When ScSF (P4/nmm) is calculated with optB86b-vdW, the direction-averaged hole mass m<sub>h</sub> (harmonic mean) is 0.513 m0.
We ran DFT-HSE06 on Rh<sub>2</sub>PtTi<sub>2</sub>Al<sub>2</sub> (#160) (1 + 1 superlattice) and found that its formation energy per atom is -1.12 eV per atom.
When Cs<sub>3</sub>RbSn<sub>4</sub>Bi<sub>2</sub>Sb<sub>2</sub> (#6) (2 + 2 superlattice) is calculated with DFT-r2SCAN, the calculated density is 5.293 g/cm^3, the average nearest-neighbor distance is 3.252 Å, the lattice constant a is 7.871 Å, the lattice constant b is 4.576 Å, the length of lattice vector c is 28.23 Å and the ∠(a, c) of the conventional cell is 90.03 deg.
We ran r²SCAN+rVV10 on a sheet of Co2AsTe2 and found that its formation energy per atom is -0.12 eV per atom.
When AgScS<sub>2</sub> (#122) is calculated with DFT-HSE06, the calculated E<sub>g</sub> is 2.87 eV.
We ran DFT-r2SCAN on titanium monoselenide (TiSe) (#187) and found that its calculated E<sub>g</sub> is 0.00 eV.
We ran v2-sregTM on Ti<sub>2</sub>AgAu (#10) (2 + 2 superlattice) and found that its magnetic moment per atom is 0.55 μB per atom.
When ZnSbP (#160) is calculated with DFT-r2SCAN, the V/N is 20.4 Å3/atom.
We ran DFT-HSE06 on TiGeO4 (P21) (2 + 2 superlattice) and found that its V/N is 19.8 Å3/atom.
When AuAlZn (#123) (2 + 2 superlattice) is calculated with DFT-r2SCAN, the V/N is 18.1 Å3/atom.
We ran PBEsol+SOC on YPt2Ga2 (P4/nmm) and found that its mean density of states in a window of roughly ±0.4 eV centred on E<sub>F</sub> is 0.503 states/eV per atom.
We ran DFT-r2SCAN on ZrCd<sub>6</sub> (#225) and found that its calculated density is 7.585 g/cm^3, its average nearest-neighbor distance is 3.095 Å, its lattice constant a is 8.753 Å and its average distance from Cd to its 10 nearest neighbors is 3.095 Å.